First-principles data

We ran r²SCAN+rVV10 on Pb3(AsO4)2 (P21/c) and found that its crystallographic density D_x is 7.69 g/cc, its ΔE vs. competing phases is -64 meV per atom and its cohesion energy is 4.44 eV/atom. In the lab, it shows a density of 7.8 g/cm³.
When MgTcAs (P4/nmm) is calculated with r2SCAN, the crystallographic density D_x is 6.25 g/cc, the cohesion energy is 3.95 eV/atom and the total density of states (TDOS) at E_F is 0.415 per eV per atom.
When Mg2SiO4 (Fd-3m) is calculated with HSE06, the formation energy per atom is -2.87 eV/atom. In experiments on it, the formation enthalpy is -2133 kJ/mol, or -3.1584 eV/atom (γ, 298 K).
We ran an independent-particle absorption spectrum (r²SCAN+rVV10, shifted to HSE06's gap) on Rb3TaO4 (Pnma) (gap: HSE06, wavelength: 420, thickness: 500) and found that its theoretical absorption onset offset E_onset − E_g is 0.70 eV, its index of refraction n for 420 nm light is 1.71 and its birefringence Δn at 420 nm is 0.002.
We ran r2SCAN on Rb2SrTa2O7 (I4/mmm) and found that its crystallographic density D_x is 6.74 g/cc, its ΔE vs. competing phases is -51 meV per atom and its cohesion energy is 6.24 eV/atom.
We ran r2SCAN on CaAl4 (I4/mmm) and found that its net magnetization is 0.00 μB/atom.
When Na4O(O2) (P2/m) is calculated with r²SCAN+rVV10, the theoretical E_gap is 2.18 eV.
We ran LDA on In2Sb (I4/mmm) and found that its volume is 26.4 Å³ per atom.